* Cd<sub>7</sub>ZnTe<sub>8</sub> (F-43m, No. 216), As<sub>i</sub> defect: r2SCAN+rVV10, against HSE06's band edges position of the defect's donor level below E<sub>CBM</sub> 0.70 eV, acceptor transition level relative to the valence band maximum 1.09 eV, ionisation energy of the defect's deepest level with respect to the closer band edge 0.70 eV
* Bi4V2O11 (P21/c), Pt on Bi's site: r2SCAN, against HSE06's band edges position of the defect's donor level below E<sub>CBM</sub> 1.84 eV, acceptor transition level relative to the valence band maximum 1.80 eV, ionisation energy of the defect's deepest level with respect to the closer band edge 1.75 eV
* Ag<sub>3</sub>Cu<sub>3</sub>P<sub>2</sub>S<sub>8</sub> (P1, No. 1), Mo<sub>Ag</sub> defect: r2SCAN, against HSE06's band edges position of the defect's donor level below E<sub>CBM</sub> 1.26 eV, acceptor transition level relative to the valence band maximum 1.65 eV, ionisation energy of the defect's deepest level with respect to the closer band edge 1.07 eV
* Cu<sub>10</sub>Hg<sub>3</sub>Zn<sub>2</sub>Sn<sub>5</sub>S<sub>20</sub> (C2, No. 5), H<sub>i</sub> defect: a hydrogen-like model (on r2SCAN's band mass) (remark: a hydrogen-like estimate) position of the defect's donor level below E<sub>CBM</sub> 0.01 eV, ionisation energy of the defect's deepest level with respect to the closer band edge 0.01 eV
* GaAl<sub>7</sub>O<sub>12</sub> (R-3, No. 148), Cr<sub>i</sub> defect: r2SCAN, against HSE06's band edges position of the defect's donor level below E<sub>CBM</sub> 1.02 eV, acceptor transition level relative to the valence band maximum 6.38 eV, ionisation energy of the defect's deepest level with respect to the closer band edge 3.68 eV
* Cu<sub>2</sub>CdSnTe<sub>4</sub> (I-42m, No. 121), C<sub>i</sub> defect: r2SCAN+rVV10, against HSE06's band edges position of the defect's donor level below E<sub>CBM</sub> 0.63 eV, ionisation energy of the defect's deepest level with respect to the closer band edge 0.11 eV
* InSiAs (Imm2), interstitial Ag: a hydrogen-like model (on r2SCAN+rVV10's band mass) (remark: a hydrogen-like estimate) position of the defect's donor level below E<sub>CBM</sub> 0.02 eV, ionisation energy of the defect's deepest level with respect to the closer band edge 0.02 eV
* ilmenite-type zinc metatitanate (R-3, No. 148), Ag<sub>Zn</sub> defect: r2SCAN, against HSE06's band edges position of the defect's donor level below E<sub>CBM</sub> 3.20 eV, acceptor transition level relative to the valence band maximum 1.98 eV, ionisation energy of the defect's deepest level with respect to the closer band edge 1.98 eV
* Sn<sub>3</sub>GeO<sub>8</sub> (Immm, No. 71), F<sub>O</sub> defect: a hydrogen-like model (on r2SCAN's band mass) (remark: a hydrogen-like estimate) position of the defect's donor level below E<sub>CBM</sub> 0.02 eV, ionisation energy of the defect's deepest level with respect to the closer band edge 0.02 eV
* scheelite-type erbium orthovanadate, Ca<sub>i</sub> defect: r2SCAN, against HSE06's band edges (remark: 4f levels left out) position of the defect's donor level below E<sub>CBM</sub> 1.00 eV, acceptor transition level relative to the valence band maximum 3.52 eV, ionisation energy of the defect's deepest level with respect to the closer band edge 1.61 eV
* LaP7 (P21/c), Zn on P's site: r2SCAN, against HSE06's band edges position of the defect's donor level below E<sub>CBM</sub> 0.72 eV, acceptor transition level relative to the valence band maximum 0.72 eV, ionisation energy of the defect's deepest level with respect to the closer band edge 0.72 eV
* In<sub>4</sub>Sn<sub>3</sub>O<sub>12</sub> (P-1, No. 2), N<sub>i</sub> defect: r2SCAN, against HSE06's band edges position of the defect's donor level below E<sub>CBM</sub> 0.60 eV, ionisation energy of the defect's deepest level with respect to the closer band edge 1.37 eV
* Bi<sub>3</sub>AsTe<sub>6</sub> (R3m, No. 160), P<sub>i</sub> defect: r2SCAN+rVV10, against HSE06's band edges position of the defect's donor level below E<sub>CBM</sub> 0.10 eV
* calcite-type indium borate, Ag<sub>In</sub> defect: r2SCAN, against HSE06's band edges position of the defect's donor level below E<sub>CBM</sub> 3.73 eV, acceptor transition level relative to the valence band maximum 2.28 eV, ionisation energy of the defect's deepest level with respect to the closer band edge 2.28 eV
* Hg<sub>2</sub>ZnSe<sub>3</sub> (Cc, No. 9), Cu<sub>i</sub> defect: a hydrogen-like model (on r2SCAN+rVV10's band mass) (remark: a hydrogen-like estimate) position of the defect's donor level below E<sub>CBM</sub> 0.00 eV, ionisation energy of the defect's deepest level with respect to the closer band edge 0.00 eV
* Mg<sub>3</sub>CdTe<sub>4</sub> (P-43m, No. 215), B<sub>i</sub> defect: r2SCAN+rVV10, against HSE06's band edges position of the defect's donor level below E<sub>CBM</sub> 1.28 eV, acceptor transition level relative to the valence band maximum 2.13 eV, ionisation energy of the defect's deepest level with respect to the closer band edge 1.28 eV
* Mg2TeSe (R3m), interstitial Au: r2SCAN+rVV10, against HSE06's band edges position of the defect's donor level below E<sub>CBM</sub> 1.20 eV, ionisation energy of the defect's deepest level with respect to the closer band edge 1.20 eV
* Ga<sub>2</sub>Al<sub>4</sub>O<sub>9</sub> (P-3c1, No. 165), C<sub>i</sub> defect: r2SCAN, against HSE06's band edges position of the defect's donor level below E<sub>CBM</sub> 2.31 eV, acceptor transition level relative to the valence band maximum 4.34 eV, ionisation energy of the defect's deepest level with respect to the closer band edge 3.01 eV
* Hg3ZnS4 (P-43m), interstitial S: r2SCAN+rVV10, against HSE06's band edges position of the defect's donor level below E<sub>CBM</sub> 0.40 eV, ionisation energy of the defect's deepest level with respect to the closer band edge 0.50 eV
* MgCdSe<sub>2</sub> (P-4m2, No. 115), Tl<sub>Mg</sub> defect: r2SCAN+rVV10, against HSE06's band edges position of the defect's donor level below E<sub>CBM</sub> 1.05 eV, ionisation energy of the defect's deepest level with respect to the closer band edge 1.05 eV, defect emission peak energy 0.91 eV, defect capture barrier E<sub>b</sub> (classical) 0.39 eV
* Pb<sub>2</sub>Se<sub>5</sub> (P1, No. 1), K<sub>i</sub> defect: r2SCAN+rVV10, against HSE06's band edges position of the defect's donor level below E<sub>CBM</sub> 0.51 eV, acceptor transition level relative to the valence band maximum 0.20 eV, ionisation energy of the defect's deepest level with respect to the closer band edge 0.20 eV
* Sc<sub>2</sub>S<sub>3</sub> (scandium(III) sulfide) (Fddd, No. 70), Sn<sub>Sc</sub> defect: r2SCAN, against HSE06's band edges position of the defect's donor level below E<sub>CBM</sub> 0.68 eV, acceptor transition level relative to the valence band maximum 1.43 eV, ionisation energy of the defect's deepest level with respect to the closer band edge 0.68 eV
* Mg2CdSeS2 (Cmc21), interstitial O: r2SCAN+rVV10, against HSE06's band edges position of the defect's donor level below E<sub>CBM</sub> 2.83 eV, acceptor transition level relative to the valence band maximum 2.47 eV, ionisation energy of the defect's deepest level with respect to the closer band edge 0.97 eV
* cubic barium zirconate (Pm-3m, No. 221), Ni<sub>i</sub> defect: r2SCAN, against HSE06's band edges position of the defect's donor level below E<sub>CBM</sub> 0.72 eV, ionisation energy of the defect's deepest level with respect to the closer band edge 2.05 eV
* Ga<sub>2</sub>SiS (I-42d, No. 122), Sn<sub>S</sub> defect: r2SCAN, against HSE06's band edges position of the defect's donor level below E<sub>CBM</sub> 1.48 eV, acceptor transition level relative to the valence band maximum 0.94 eV, ionisation energy of the defect's deepest level with respect to the closer band edge 0.94 eV
* MgBeSn<sub>2</sub>P<sub>4</sub> (I-4, No. 82), substitutional vanadium on the Sn site: r2SCAN, against HSE06's band edges position of the defect's donor level below E<sub>CBM</sub> 1.74 eV, acceptor transition level relative to the valence band maximum 1.00 eV, ionisation energy of the defect's deepest level with respect to the closer band edge 0.87 eV, defect emission peak energy 0.83 eV, defect capture barrier E<sub>b</sub> (classical) 0.99 eV
* α-germanium nitride, Cr<sub>Ge</sub> defect: r2SCAN, against HSE06's band edges position of the defect's donor level below E<sub>CBM</sub> 2.79 eV, acceptor transition level relative to the valence band maximum 3.15 eV, ionisation energy of the defect's deepest level with respect to the closer band edge 1.00 eV
* Zr2ON2 (C2/m), interstitial C: r2SCAN, against HSE06's band edges position of the defect's donor level below E<sub>CBM</sub> 1.02 eV, ionisation energy of the defect's deepest level with respect to the closer band edge 1.36 eV
* zinc-blende cadmium sulphide, Ga<sub>i</sub> defect: a hydrogen-like model (on r2SCAN's band mass) (remark: a hydrogen-like estimate) position of the defect's donor level below E<sub>CBM</sub> 0.03 eV
* ZnMoO<sub>4</sub> (zinc molybdate) (P-1, No. 2), Co<sub>i</sub> defect: r2SCAN, against HSE06's band edges position of the defect's donor level below E<sub>CBM</sub> 1.37 eV, acceptor transition level relative to the valence band maximum 4.75 eV, ionisation energy of the defect's deepest level with respect to the closer band edge 1.58 eV
* CdZnSi2P4 (I-4), Ge on P's site: r2SCAN, against HSE06's band edges position of the defect's donor level below E<sub>CBM</sub> 1.68 eV, acceptor transition level relative to the valence band maximum 0.98 eV, ionisation energy of the defect's deepest level with respect to the closer band edge 0.98 eV
* Bi2MoO6 (Aea2), N on O's site: r2SCAN, against HSE06's band edges position of the defect's donor level below E<sub>CBM</sub> 1.66 eV